First-principles data

compound  space group  method  result  experiment
SrPbTi2O6  Pmm2  DFT-PBEsol  calculated widest gap near the Fermi level 2.146 eV; calculated gap between filled and empty levels 2.146 eV  Pb0.5Sr0.5TiO3 (alloy): optical gap = 3.55 eV (film)
Ta2NbTe6  C2/m  DFT-PBEsol  volume 25.5 Å³/atom  -